UGa in Cmmm, started as Cmcm / PBEsol (remark: doubtful) / total magnetic moment per atom: 0.32 μB per atom
Mg3AsCl3 in Pm / r2SCAN / G_VRH: 8.09 GPa / modulus of elasticity (Hill average): 21.29 GPa / ν (Hill average): 0.317 / longitudinal acoustic velocity (polycrystalline average): 3.776 km s⁻¹ / transverse acoustic velocity v_T in polycrystalline form: 1.956 km s⁻¹
Ti2Ta2Nb2C3 in C2/m, -0.75% biaxial strain in the (001) plane / SevenNet-0 (machine-learned potential) / volume: 13.8 Å³/atom
Ag2ZnSiS2Te2 in Cm / PET-MAD-S 1.6 (machine-learned potential) / bulk modulus K: 50 GPa